tetragonal CaAuN [No. 131] | PET-MAD-S 1.6 (machine-learned potential) | enthalpy of formation -0.52 eV/atom
monoclinic VZn$_{5}$ [No. 10], using the ZrZn$_{5}$ cell parameters | PBEsol+DMFT | maximum long-time d-shell magnetic moment in the paramagnetic phase 2.617 Bohr magnetons | largest instantaneous d-shell magnetic moment 3.146 Bohr magnetons
monoclinic CsKAuAs [No. 11], under an applied pressure of 2 GPa | PET-OMAD-S+D3(BJ) (machine-learned potential) | volume 27.3 Å³ per atom
trigonal Hg$_{2}$Zn$_{4}$S$_{3}$Se$_{3}$ [No. 156], -1% uniaxial deformation along [0001] | LDA | volume 21.9 Å³ per atom
LaAlGa2O6 [R-3] | PBEsol | bulk modulus B 152 GPa
tetragonal Ba$_{2}$ScO$_{3}$F [No. 129], -1.6% uniaxial deformation along [001] | r²SCAN | E$_{strained}$ − E$_{unstrained}$ 1.454 meV atom⁻¹ | uniaxial stress σ (positive in tension) -1.776 GPa
cubic indium(III) nitride [No. 216], biaxially strained by +1.6% in the (001) plane | AM05 | lowest ω$_{opt}$(Γ) (< 0 if imaginary) 427.7 cm^-1
rhombohedral Hf$_{2}$ZrN$_{2}$ [No. 160] | PBEsol | electronic DOS in a window of about ±0.2 eV centered on the Fermi energy 0.686 states/eV per atom | arithmetic mean of the Voigt and Reuss shear moduli 43.13 GPa | isotropic Young's modulus in the Voigt–Reuss–Hill (VRH) scheme 120.8 GPa | C$_{11}$ 354.2 GPa | C$_{12}$ 97.05 GPa | C$_{13}$ 134.4 GPa
monoclinic In$_{4}$HgSeTe$_{2}$ [No. 10] | PBEsol | enthalpy of formation -0.26 eV/atom
NaHClBr [Cm] | PBEsol (remark: without LO-TO splitting) | highest-frequency Γ mode without LO–TO splitting 1202 cm^-1
orthorhombic La$_{2}$CdCu [No. 38] | PBEsol | volume 26.2 Å³ per atom
Ba4Ge3O10 [I4/mmm], +1.5% uniaxial strain along [110] | HSE06 | computed minimum direct band gap 2.168 eV | E$_{strained}$ − E$_{unstrained}$ 2.291 meV atom⁻¹ | uniaxial stress σ (positive in tension) 3.696 GPa
WAu4 [R-3m] | PET-OMat-S (machine-learned potential) (remark: without LO-TO splitting) | highest-frequency Γ mode without LO–TO splitting 163 cm^-1
SnCSi [Imm2], +2.4% biaxial strain in the (001) plane | LDA | volume 16.8 Å³ per atom
tetragonal ordered Sr$_{0.5}$Ba$_{0.5}$TiN$_{2}$ [No. 99] | PBEsol | directional harmonic mean hole mass ⟨1/m$_{h}$*⟩⁻¹ 0.896 m₀ | arithmetic mean of the Voigt and Reuss shear moduli 50.95 GPa | isotropic Young's modulus in the Voigt–Reuss–Hill (VRH) scheme 134.1 GPa | C$_{11}$ 195.5 GPa | C$_{12}$ 151.9 GPa
wolframite-type scandium tantalate [No. 13] | r²SCAN+SOC | volume 11.6 Å³ per atom
tetragonal SbAlO$_{2}$S [No. 99] | BLYP (remark: without LO-TO splitting) | highest-frequency Γ mode without LO–TO splitting 544 cm^-1
rhombohedral K$_{4}$CdBi$_{2}$ [No. 166] | PBEsol | enthalpy of formation -0.34 eV/atom
tetragonal AuPd$_{2}$In [No. 123] | PBEsol | θ$_{D}$ from elastic constants 286.3 K
LaAgSb [P63/mmc] | r²SCAN | volume 26.9 Å³ per atom
TiNbCoSi2 [I-4m2] | LDA | electronic DOS in a window of about ±0.2 eV centered on the Fermi energy 1.054 states/eV per atom | spin polarisation in the vicinity of the Fermi level 5.81 % | maximum site-projected spin moment 0.890 Bohr magnetons
cubic HfZr$_{3}$N [No. 221] | MACE-MPA-0 (machine-learned potential) | longitudinal wave speed c$_{L}$ in a polycrystal 5.102 km/s | transverse wave speed c$_{T}$ in a polycrystalline solid 2.709 km/s | θ$_{D}$ from elastic constants 338.7 K
rhombohedral NaAgYInI$_{6}$ [No. 146], biaxially strained by -2% in the (0001) plane | HSE06 | computed energy gap 3.26 eV
Hf2Mo [P-3m1] | SevenNet-l3i5 (machine-learned potential) | enthalpy of formation -0.01 eV/atom
trigonal V$_{2}$Fe [No. 164], under an applied pressure of 2.5 GPa | r²SCAN | electronic DOS in a window of about ±0.2 eV centered on the Fermi energy 0.444 states/eV per atom
orthorhombic Hf$_{2}$V$_{2}$CN$_{2}$ [No. 44] | PBEsol | volume 11.5 Å³ per atom
cubic Ca$_{2}$Sc$_{6}$O [No. 225] | HSE06 (remark: without LO-TO splitting) | highest-frequency Γ mode without LO–TO splitting 271 cm^-1
ScInS2 [R3m] | r²SCAN | volume 22.8 Å³ per atom
monoclinic SrHfNbVO$_{8}$ [No. 8] | HSE12s+SOC | bulk modulus B 58 GPa
tetragonal Mg$_{2}$Zr$_{2}$Zn [No. 139] | PET-MAD-S 1.6 (machine-learned potential) | C$_{44}$ 56.98 GPa | Hill-averaged Poisson ratio 0.328 | longitudinal wave speed c$_{L}$ in a polycrystal 4.455 km/s | transverse wave speed c$_{T}$ in a polycrystalline solid 2.254 km/s | θ$_{D}$ from elastic constants 273.9 K
MoTlOCl4 [C2], -1.5% biaxial strain in the (100) plane | rVV10 | lowest ω$_{opt}$(Γ) (< 0 if imaginary) 36.47 cm^-1
rhombohedral CrMo$_{4}$ [No. 166] | HISS (remark: without LO-TO splitting) | highest-frequency Γ mode without LO–TO splitting 302 cm^-1